Calculations on Cd1 Pb3 Sn1 Te5 (space group R-3m) (R3m order with 14% unlike pairs) with PET-MAD-S 1.6 (machine-learned potential) yield a bulk elastic modulus of 40 GPa.
With PBEsol, we obtain for In2Al3P4Sb (space group Imm2) a ΔH$_{f}$ of -0.31 eV per atom.